C40 tantalum digermanide(0001), 11.2 Å slab by DFT-r2SCAN → mean nearest-neighbour (NN) spacing 2.574 Å, slab thickness d between the centres of the outermost atoms 9.618 Å, shortest interatomic distance d_min 2.525 Å
Ga2CuAuLa(110) (No. 129), 8.7 Å slab by DFT-r2SCAN → mean nearest-neighbour (NN) spacing 2.627 Å, slab thickness d between the centres of the outermost atoms 6.733 Å, shortest interatomic distance d_min 2.369 Å
ZrHg3Se2Br6(001) (No. 14), 13.5 Å slab by DFT-HSE06 → mean nearest-neighbour (NN) spacing 2.541 Å, slab thickness d between the centres of the outermost atoms 11.67 Å, shortest interatomic distance d_min 2.446 Å
Cu4Ag5(10-10) (No. 164), 9.6 Å slab by DFT-r2SCAN → mean nearest-neighbour (NN) spacing 2.608 Å, slab thickness d between the centres of the outermost atoms 9.638 Å, shortest interatomic distance d_min 2.420 Å
ZrHfSbAs(11-20) (No. 164), 3.9 Å slab by DFT-r2SCAN → mean nearest-neighbour (NN) spacing 2.681 Å, slab thickness d between the centres of the outermost atoms 3.193 Å, shortest interatomic distance d_min 2.619 Å
Nb (niobium) (No. 66), (001) face, 21.6 Å slab by DFT-r2SCAN → mean nearest-neighbour (NN) spacing 2.776 Å, slab thickness d between the centres of the outermost atoms 19.06 Å, shortest interatomic distance d_min 2.711 Å
RhNiCu4 (P4/mmm), (110) surface, 7.3 Å film by DFT-PBEsol → mean nearest-neighbour (NN) spacing 2.457 Å, slab thickness d between the centres of the outermost atoms 5.529 Å, shortest interatomic distance d_min 2.389 Å
Cd2Hg(001) (No. 139), 17.3 Å slab by DFT-r2SCAN → mean nearest-neighbour (NN) spacing 2.933 Å, slab thickness d between the centres of the outermost atoms 15.82 Å, shortest interatomic distance d_min 2.902 Å
Hf4SbAsP2(11-20) (No. 187), 3.7 Å slab by DFT-r2SCAN → mean nearest-neighbour (NN) spacing 2.574 Å, slab thickness d between the centres of the outermost atoms 3.416 Å, shortest interatomic distance d_min 2.516 Å
Sc6Zn5Si (Cmmm), (010) surface, 14.0 Å film by DFT-r2SCAN → mean nearest-neighbour (NN) spacing 2.825 Å, slab thickness d between the centres of the outermost atoms 11.96 Å, shortest interatomic distance d_min 2.794 Å
ScAlGe (Cmcm), (100) surface, 7.9 Å film by DFT-r2SCAN → mean nearest-neighbour (NN) spacing 2.679 Å, slab thickness d between the centres of the outermost atoms 6.035 Å, shortest interatomic distance d_min 2.638 Å
Sc7Co2S2 (Imm2), (010) surface, 20.3 Å film by DFT-r2SCAN → mean nearest-neighbour (NN) spacing 2.562 Å, slab thickness d between the centres of the outermost atoms 19.03 Å, shortest interatomic distance d_min 2.398 Å
SrRhCoAs2 (I-4m2), (100) surface, 5.9 Å film by DFT-PBEsol → mean nearest-neighbour (NN) spacing 2.474 Å, slab thickness d between the centres of the outermost atoms 4.761 Å, shortest interatomic distance d_min 2.208 Å
GaIn2Zr(100) (No. 139), 4.1 Å slab by DFT-r2SCAN → mean nearest-neighbour (NN) spacing 2.834 Å, slab thickness d between the centres of the outermost atoms 2.176 Å, shortest interatomic distance d_min 2.673 Å
SnCdO2(100) (No. 11), 11.9 Å slab by DFT-r2SCAN → mean nearest-neighbour (NN) spacing 2.116 Å, slab thickness d between the centres of the outermost atoms 11.65 Å, shortest interatomic distance d_min 1.993 Å
MgGaNO (Pca21), (100) surface, 11.2 Å film by DFT-HSE06 → mean nearest-neighbour (NN) spacing 1.897 Å, slab thickness d between the centres of the outermost atoms 9.462 Å, shortest interatomic distance d_min 1.789 Å
Al3Ga2As2Sb3(11-20) (No. 160), 4.2 Å slab by DFT-r2SCAN → mean nearest-neighbour (NN) spacing 2.502 Å, slab thickness d between the centres of the outermost atoms 2.882 Å, shortest interatomic distance d_min 2.387 Å
SnCs2BrI3(100) (No. 71), 8.6 Å slab by DFT-HSE06 → mean nearest-neighbour (NN) spacing 3.269 Å, slab thickness d between the centres of the outermost atoms 5.942 Å, shortest interatomic distance d_min 2.814 Å
Cu6Pt(101) (No. 139), 8.0 Å slab by DFT-r2SCAN → mean nearest-neighbour (NN) spacing 2.455 Å, slab thickness d between the centres of the outermost atoms 7.599 Å, shortest interatomic distance d_min 2.408 Å
Au8Cr(100) (No. 139), 8.6 Å slab by DFT-r2SCAN → mean nearest-neighbour (NN) spacing 2.796 Å, slab thickness d between the centres of the outermost atoms 7.216 Å, shortest interatomic distance d_min 2.748 Å
Zr2AsN(110) (No. 123), 5.0 Å slab by DFT-r2SCAN → mean nearest-neighbour (NN) spacing 2.302 Å, slab thickness d between the centres of the outermost atoms 3.726 Å, shortest interatomic distance d_min 1.987 Å
Pd (palladium), (111) face, 4.5 Å slab by DFT-r2SCAN → mean nearest-neighbour (NN) spacing 2.768 Å, slab thickness d between the centres of the outermost atoms 2.268 Å, shortest interatomic distance d_min 2.768 Å
Co2Ru3(10-10) (No. 164), 4.6 Å slab by DFT-PBEsol → mean nearest-neighbour (NN) spacing 2.462 Å, slab thickness d between the centres of the outermost atoms 2.884 Å, shortest interatomic distance d_min 2.367 Å
CoFe3Mn, (010) thin film, thickness ≈ 8 Å, indices referred to the ordered cell, Pt substituted for the outermost Mn by DFT-PBEsol → mean nearest-neighbour (NN) spacing 2.374 Å, thickness between the outermost atoms 6.249 Å, shortest interatomic distance between a substituted site and the remainder of the film 2.504 Å